Computed values

HSE06+D3(BJ) run on S on O's site near the interface of amorphous HfO2 on monolayer WS2, 1.3 Å into the amorphous HfO2 from interface 1, at a site bonded to 3 Hf (remark: one site in one model; a metastable level; includes a wider rearrangement of the stack; this method missed its lab check) finished: Et − EV (+2/+1, ML WS2) = 1.09 eV, trap depth ε(+2/+1) below the monolayer WS2 CBM = 0.98 eV, (+2/+1) charge transition level above the a-HfO2 VBM = 2.36 eV, EC − Et (+2/+1, a-HfO2) = 3.20 eV